ordered Zr$_{0.5}$Ti$_{0.5}$SnS$_4$ (No. 10) | DFT-LDA | density of states N(E) averaged over approximately E$_F$ ± 0.4 eV 0.205 states/eV per atom